crystal  system  theory  average first-shell In–F distance [Å]  average In–OH bond length [Å]  average In–O distance to the coordinated water molecules [Å]  no. of H-bonds donated to outer H₂O  number of hydrogen bonds accepted from outer-sphere water molecules
monoanion [InF$_{3}$(OH)(H$_{2}$O)$_{2}$]⁻ in water solution  oct., spin mult. 1  B3LYP-D4/C-PCM with 12 explicit outer waters  2.140  2.095  2.221  5  7